Calculated properties

According to r²SCAN, Pd6InSb2 (P-62m) has an imaginary dielectric function ε2 (interband only) at 3 eV of 9.4 and an imaginary dielectric function ε2 (interband only) at 5 eV of 6.7.
According to r²SCAN, Ca2Ni3PdAs4 (P-4m2) has an imaginary dielectric function ε2 (interband only) at 3 eV of 8.1 and an imaginary dielectric function ε2 (interband only) at 5 eV of 7.3.
At the r²SCAN level, LaMgPt intermetallic (No. 62) shows an imaginary dielectric function ε2 (interband only) at 3 eV of 7.8 and an imaginary dielectric function ε2 (interband only) at 5 eV of 6.2.
According to r²SCAN, Mg₆ZnAl intermetallic (No. 187) has an imaginary dielectric function ε2 (interband only) at 3 eV of 4.7 and an imaginary dielectric function ε2 (interband only) at 5 eV of 0.81.
At the r²SCAN level, MnPdCu₆ intermetallic (No. 187) shows an imaginary dielectric function ε2 (interband only) at 0.5 eV of 91, an imaginary dielectric function ε2 (interband only) at 0.75 eV of 58, an imaginary dielectric function ε2 (interband only) at 1 eV of 28, an imaginary dielectric function ε2 (interband only) at 1.25 eV of 17, an imaginary dielectric function ε2 (interband only) at 1.5 eV of 16 and an imaginary dielectric function ε2 (interband only) at 2 eV of 19.
According to r²SCAN, Sc2InC (P63/mmc) has an imaginary dielectric function ε2 (interband only) at 0.5 eV of 14, an imaginary dielectric function ε2 (interband only) at 0.75 eV of 26, an imaginary dielectric function ε2 (interband only) at 1 eV of 28, an imaginary dielectric function ε2 (interband only) at 1.25 eV of 17, an imaginary dielectric function ε2 (interband only) at 1.5 eV of 13 and an imaginary dielectric function ε2 (interband only) at 2 eV of 12.
At the r²SCAN level, Li4Si2H (Cmmm) shows an imaginary dielectric function ε2 (interband only) at 0.5 eV of 1.9, an imaginary dielectric function ε2 (interband only) at 0.75 eV of 2.1, an imaginary dielectric function ε2 (interband only) at 1 eV of 2.2, an imaginary dielectric function ε2 (interband only) at 1.25 eV of 1.8, an imaginary dielectric function ε2 (interband only) at 1.5 eV of 1.8 and an imaginary dielectric function ε2 (interband only) at 2 eV of 3.9.
At the r²SCAN level, the iridium silicide Ir₂Si (No. 225) shows an imaginary dielectric function ε2 (interband only) at 3 eV of 11 and an imaginary dielectric function ε2 (interband only) at 5 eV of 8.6.
At the r²SCAN level, the hafnium gold antimonide Hf₅AuSb₃ (No. 193) shows an imaginary dielectric function ε2 (interband only) at 0.5 eV of 69, an imaginary dielectric function ε2 (interband only) at 0.75 eV of 54, an imaginary dielectric function ε2 (interband only) at 1 eV of 37, an imaginary dielectric function ε2 (interband only) at 1.25 eV of 31, an imaginary dielectric function ε2 (interband only) at 1.5 eV of 25 and an imaginary dielectric function ε2 (interband only) at 2 eV of 21.
At the r²SCAN level, V2PdPt (Cmmm) shows an imaginary dielectric function ε2 (interband only) at 0.5 eV of 58, an imaginary dielectric function ε2 (interband only) at 0.75 eV of 38, an imaginary dielectric function ε2 (interband only) at 1 eV of 39, an imaginary dielectric function ε2 (interband only) at 1.25 eV of 38, an imaginary dielectric function ε2 (interband only) at 1.5 eV of 32 and an imaginary dielectric function ε2 (interband only) at 2 eV of 33.
At the r²SCAN level, Nb₆Mo₅Al intermetallic (No. 71) shows an imaginary dielectric function ε2 (interband only) at 0.5 eV of 85, an imaginary dielectric function ε2 (interband only) at 0.75 eV of 79, an imaginary dielectric function ε2 (interband only) at 1 eV of 58, an imaginary dielectric function ε2 (interband only) at 1.25 eV of 46, an imaginary dielectric function ε2 (interband only) at 1.5 eV of 44 and an imaginary dielectric function ε2 (interband only) at 2 eV of 31.
According to r²SCAN, the lanthanum rhodium germanide La₂Rh₄Ge₃ (No. 64) has an imaginary dielectric function ε2 (interband only) at 0.5 eV of 66, an imaginary dielectric function ε2 (interband only) at 0.75 eV of 50, an imaginary dielectric function ε2 (interband only) at 1 eV of 37, an imaginary dielectric function ε2 (interband only) at 1.25 eV of 29, an imaginary dielectric function ε2 (interband only) at 1.5 eV of 24 and an imaginary dielectric function ε2 (interband only) at 2 eV of 20.
At the r²SCAN level, the scandium nickel carbide Sc₂Ni₆C (No. 225) shows an imaginary dielectric function ε2 (interband only) at 3 eV of 15 and an imaginary dielectric function ε2 (interband only) at 5 eV of 10.
At the r²SCAN level, VRhPtZn intermetallic (No. 99) shows an imaginary dielectric function ε2 (interband only) at 3 eV of 19 and an imaginary dielectric function ε2 (interband only) at 5 eV of 7.8.
According to r²SCAN, BaCa₂La intermetallic (No. 160) has an imaginary dielectric function ε2 (interband only) at 3 eV of 4.2 and an imaginary dielectric function ε2 (interband only) at 5 eV of 2.2.
According to r²SCAN, the lanthanum platinum germanide LaPt₂Ge₃ (No. 139) has an imaginary dielectric function ε2 (interband only) at 0.5 eV of 37, an imaginary dielectric function ε2 (interband only) at 0.75 eV of 30, an imaginary dielectric function ε2 (interband only) at 1 eV of 34, an imaginary dielectric function ε2 (interband only) at 1.25 eV of 21, an imaginary dielectric function ε2 (interband only) at 1.5 eV of 15 and an imaginary dielectric function ε2 (interband only) at 2 eV of 15.
According to r²SCAN, Nb₂PdPt intermetallic (No. 65) has an imaginary dielectric function ε2 (interband only) at 3 eV of 16 and an imaginary dielectric function ε2 (interband only) at 5 eV of 13.
At the r²SCAN level, YCu₂Al intermetallic (No. 225) shows an imaginary dielectric function ε2 (interband only) at 0.5 eV of 15, an imaginary dielectric function ε2 (interband only) at 0.75 eV of 29, an imaginary dielectric function ε2 (interband only) at 1 eV of 29, an imaginary dielectric function ε2 (interband only) at 1.25 eV of 23, an imaginary dielectric function ε2 (interband only) at 1.5 eV of 19 and an imaginary dielectric function ε2 (interband only) at 2 eV of 14.
According to r²SCAN, Hf₃Mn₂Ga intermetallic (No. 123) has an imaginary dielectric function ε2 (interband only) at 0.5 eV of 28, an imaginary dielectric function ε2 (interband only) at 0.75 eV of 26, an imaginary dielectric function ε2 (interband only) at 1 eV of 14, an imaginary dielectric function ε2 (interband only) at 1.25 eV of 13, an imaginary dielectric function ε2 (interband only) at 1.5 eV of 17 and an imaginary dielectric function ε2 (interband only) at 2 eV of 26.
According to r²SCAN, Y₂Ni₅Zn₅ intermetallic (No. 47) has an imaginary dielectric function ε2 (interband only) at 3 eV of 8.6 and an imaginary dielectric function ε2 (interband only) at 5 eV of 5.3.
According to r²SCAN, the strontium lanthanum copper silicide SrLaCuSi₃ (No. 69) has an imaginary dielectric function ε2 (interband only) at 0.5 eV of 20, an imaginary dielectric function ε2 (interband only) at 0.75 eV of 17, an imaginary dielectric function ε2 (interband only) at 1 eV of 13, an imaginary dielectric function ε2 (interband only) at 1.25 eV of 14, an imaginary dielectric function ε2 (interband only) at 1.5 eV of 15 and an imaginary dielectric function ε2 (interband only) at 2 eV of 16.
According to r²SCAN, Y2Ir2Ga3 (C2/m) has an imaginary dielectric function ε2 (interband only) at 3 eV of 14 and an imaginary dielectric function ε2 (interband only) at 5 eV of 8.5.
According to r²SCAN, Sc6NiBi2 (P-62m) has an imaginary dielectric function ε2 (interband only) at 3 eV of 12 and an imaginary dielectric function ε2 (interband only) at 5 eV of 9.2.
At the r²SCAN+rVV10 level, CaSbTe₂F (No. 129) shows an imaginary dielectric function ε2 (interband only) at 0.5 eV of 42, an imaginary dielectric function ε2 (interband only) at 0.75 eV of 116, an imaginary dielectric function ε2 (interband only) at 1 eV of 37, an imaginary dielectric function ε2 (interband only) at 1.25 eV of 18, an imaginary dielectric function ε2 (interband only) at 1.5 eV of 9.2 and an imaginary dielectric function ε2 (interband only) at 2 eV of 7.9.
At the r²SCAN level, the calcium lanthanum palladium boride CaLaPd₈B₂ (No. 191) shows an imaginary dielectric function ε2 (interband only) at 3 eV of 11 and an imaginary dielectric function ε2 (interband only) at 5 eV of 6.2.
According to r²SCAN, BaScPt₂Al intermetallic (No. 119) has an imaginary dielectric function ε2 (interband only) at 3 eV of 12 and an imaginary dielectric function ε2 (interband only) at 5 eV of 7.6.
According to r²SCAN, the aluminum selenide Al₅Se₈ (No. 216) has an imaginary dielectric function ε2 (interband only) at 3 eV of 0.60 and an imaginary dielectric function ε2 (interband only) at 5 eV of 10.
According to r²SCAN+rVV10, the cesium indium bromide Cs₃In₂Br₇ (No. 139) has an imaginary dielectric function ε2 (interband only) at 0.5 eV of 0.79, an imaginary dielectric function ε2 (interband only) at 0.75 eV of 7.6, an imaginary dielectric function ε2 (interband only) at 1 eV of 0.02, an imaginary dielectric function ε2 (interband only) at 1.25 eV of 0.00, an imaginary dielectric function ε2 (interband only) at 1.5 eV of 0.00 and an imaginary dielectric function ε2 (interband only) at 2 eV of 0.00.
According to r²SCAN, Y3Ag2Au (P-3m1) has an imaginary dielectric function ε2 (interband only) at 0.5 eV of 69, an imaginary dielectric function ε2 (interband only) at 0.75 eV of 55, an imaginary dielectric function ε2 (interband only) at 1 eV of 24, an imaginary dielectric function ε2 (interband only) at 1.25 eV of 11, an imaginary dielectric function ε2 (interband only) at 1.5 eV of 6.8 and an imaginary dielectric function ε2 (interband only) at 2 eV of 5.7.
At the r²SCAN level, the strontium nickel silicide SrNi₃Si₂ (No. 194) shows an imaginary dielectric function ε2 (interband only) at 0.5 eV of 20, an imaginary dielectric function ε2 (interband only) at 0.75 eV of 17, an imaginary dielectric function ε2 (interband only) at 1 eV of 10, an imaginary dielectric function ε2 (interband only) at 1.25 eV of 12, an imaginary dielectric function ε2 (interband only) at 1.5 eV of 12 and an imaginary dielectric function ε2 (interband only) at 2 eV of 10.
At the r²SCAN level, the palladium iridium telluride Pd₂IrTe₄ (No. 12) shows an imaginary dielectric function ε2 (interband only) at 3 eV of 11 and an imaginary dielectric function ε2 (interband only) at 5 eV of 7.2.
According to r²SCAN, MgZrPd₆ intermetallic (No. 123) has an imaginary dielectric function ε2 (interband only) at 0.5 eV of 36, an imaginary dielectric function ε2 (interband only) at 0.75 eV of 32, an imaginary dielectric function ε2 (interband only) at 1 eV of 17, an imaginary dielectric function ε2 (interband only) at 1.25 eV of 15, an imaginary dielectric function ε2 (interband only) at 1.5 eV of 17 and an imaginary dielectric function ε2 (interband only) at 2 eV of 37.